Computed values

compound	space group	case	method	result
rhombohedral AlRu$_4$Nb$_2$Ti	R$\bar{3}$m	-	HSE06	elastic modulus C$_{33}$ 427.7 GPa; elastic modulus C$_{44}$ 145.1 GPa; ν$_H$ 0.272; longitudinal sound speed in the polycrystalline material 6.859 km/s; transverse acoustic velocity v$_T$ in polycrystalline form 3.840 km/s; Debye temperature derived from elastic moduli 520.5 K
tetragonal InMg$_2$Rh$_3$	P4/mmm	lattice parameters set to Rh$_3$Zn$_2$In values	r2SCAN	elastic modulus C$_{33}$ 293.1 GPa; elastic modulus C$_{44}$ 104.7 GPa; ν$_H$ 0.295; longitudinal sound speed in the polycrystalline material 5.856 km/s; transverse acoustic velocity v$_T$ in polycrystalline form 3.158 km/s; Debye temperature derived from elastic moduli 432.1 K
Ti4NiAg	P4/mmm	-	HSEsol	elastic modulus C$_{33}$ 179.1 GPa; elastic modulus C$_{44}$ 75.80 GPa; ν$_H$ 0.315; longitudinal sound speed in the polycrystalline material 5.925 km/s; transverse acoustic velocity v$_T$ in polycrystalline form 3.079 km/s; Debye temperature derived from elastic moduli 413.0 K
rhombohedral GaAu$_2$PtSc$_4$	R$\bar{3}$m	-	PBEsol	elastic modulus C$_{33}$ 196.5 GPa; elastic modulus C$_{44}$ 36.12 GPa; ν$_H$ 0.344; longitudinal sound speed in the polycrystalline material 4.217 km/s; transverse acoustic velocity v$_T$ in polycrystalline form 2.057 km/s; Debye temperature derived from elastic moduli 260.7 K
tetragonal NiFeZr$_4$	I422	-	HSE06	elastic modulus C$_{33}$ 201.8 GPa; elastic modulus C$_{44}$ 36.44 GPa; ν$_H$ 0.422
tetragonal TaLi$_3$Se$_4$	I$\bar{4}$2m	-	LDA	elastic modulus C$_{33}$ 37.23 GPa; elastic modulus C$_{44}$ 7.59 GPa; ν$_H$ 0.380; longitudinal sound speed in the polycrystalline material 2.924 km/s; transverse acoustic velocity v$_T$ in polycrystalline form 1.287 km/s; Debye temperature derived from elastic moduli 150.9 K
tetragonal Al$_3$AuTi$_4$	P4/mmm	-	PBEsol	elastic modulus C$_{33}$ 176.5 GPa; elastic modulus C$_{44}$ 113.8 GPa; ν$_H$ 0.281; longitudinal sound speed in the polycrystalline material 5.936 km/s; transverse acoustic velocity v$_T$ in polycrystalline form 3.278 km/s; Debye temperature derived from elastic moduli 432.8 K
tetragonal InCuBr$_4$	I$\bar{4}$	-	AM05	elastic modulus C$_{33}$ 14.32 GPa; elastic modulus C$_{44}$ 6.79 GPa; ν$_H$ 0.191; longitudinal sound speed in the polycrystalline material 1.635 km/s; transverse acoustic velocity v$_T$ in polycrystalline form 1.010 km/s; Debye temperature derived from elastic moduli 103.0 K